Calculated properties

Compound	Case	Method	Remark	Net Ir growth per cycle (400 °C) [atoms/nm²]
thermal ALD of Ir on Ir(211) using Ir(EtCp)(COD) and NH3	doses: 10 Pa for 2 s then 100 Pa for 10 s, with 5 s purges, cod: 1,5-cyclooctadiene	a mean-field microkinetic model on r²SCAN+rVV10//rev-vdW-DF2 (worse than guessing on published processes)	this model missed its lab check; every site acts as a step edge in the model; the precursor already loosens a ligand as it lands; the model has no sink for the precursor's carbon, so any that stays limits growth; self-limited growth	1.1